| crystal | space group | theory | result | lab value |
|---|---|---|---|---|
| Nb5N7 | C2/m | DFT-r2SCAN | density ρ 6.74 g/cm^3; energy relative to the most stable decomposition products 55 meV atom⁻¹; cohesive energy E_c 6.60 eV per atom; DOS at E_F 0.18 per eV per atom | - |
| InSc2Li | Fm-3m | DFT-r2SCAN | density ρ 4.07 g/cm^3; energy relative to the most stable decomposition products 48 meV atom⁻¹; cohesive energy E_c 3.32 eV per atom; DOS at E_F 0.80 per eV per atom | - |
| WTaAlO7 | R3m | DFT-r2SCAN | density ρ 4.28 g/cm^3; cohesive energy E_c 6.73 eV per atom | - |
| Ge2SCl2 | Cmcm | r2SCAN+rVV10 | density ρ 2.95 g/cm^3; energy relative to the most stable decomposition products 37 meV atom⁻¹; cohesive energy E_c 3.42 eV per atom | - |
| Ir2Lu5 | C2/c | r2SCAN+rVV10 | density ρ 12.57 g/cm^3; energy relative to the most stable decomposition products -9 meV atom⁻¹; cohesive energy E_c 6.18 eV per atom; DOS at E_F 0.75 per eV per atom | - |
| Be3CoLa2 | Pmm2 | r2SCAN+rVV10 | density ρ 5.35 g/cm^3; cohesive energy E_c 3.99 eV per atom; DOS at E_F 0.844 per eV per atom | - |
| Zr3Y2O9 | P1 | DFT-r2SCAN | density ρ 5.61 g/cm^3; energy relative to the most stable decomposition products 26 meV atom⁻¹; cohesive energy E_c 7.43 eV per atom | - |
| SnMnCs2Cl6 | P4/mmm | r2SCAN+rVV10 | density ρ 3.60 g/cm^3; energy relative to the most stable decomposition products 37 meV atom⁻¹; cohesive energy E_c 3.48 eV per atom | - |
| Ga2BaSe4 | I422 | r2SCAN+rVV10 | density ρ 4.93 g/cm^3; energy relative to the most stable decomposition products 8 meV atom⁻¹; cohesive energy E_c 3.99 eV per atom | Ga2BaSe4 (SrAl2Se4 type, Cccm): density = 4.78 g/cm³ (directly measured density) |
| KCd6P7O24 | P21/m | DFT-r2SCAN | density ρ 4.48 g/cm^3; energy relative to the most stable decomposition products -1 meV atom⁻¹; cohesive energy E_c 4.79 eV per atom | - |
| MoFeMn2O6 | P1 | r2SCAN+U | density ρ 5.29 g/cm^3; energy relative to the most stable decomposition products 90 meV atom⁻¹ | - |
| rock salt baria | Fm-3m | DFT-r2SCAN | density ρ 5.98 g/cm^3; energy relative to the most stable decomposition products -511 meV atom⁻¹; cohesive energy E_c 5.20 eV per atom | density = 6.001 g/cm³ (rock salt, 296 K, X-ray density), cohesive energy = 235 kcal/mol (atomization energy per formula unit) |
| Al2MgGe2 | P-3m1 | DFT-r2SCAN | density ρ 3.78 g/cm^3; cohesive energy E_c 3.46 eV per atom; DOS at E_F 0.091 per eV per atom | - |
| bismuth thiobromide | Pnma | r2SCAN+D4 | density ρ 5.71 g/cm^3; energy relative to the most stable decomposition products 43 meV atom⁻¹ | density = 6.83 g/cm³ (298 K, X-ray) |
| KHgSb | P-6m2 | r2SCAN+rVV10 | density ρ 5.84 g/cm^3; energy relative to the most stable decomposition products 23 meV atom⁻¹; cohesive energy E_c 1.91 eV per atom; DOS at E_F 0.03 per eV per atom | - |
| AuK3S | Pm-3m | DFT-r2SCAN | density ρ 2.71 g/cm^3; energy relative to the most stable decomposition products 168 meV atom⁻¹; cohesive energy E_c 2.51 eV per atom | - |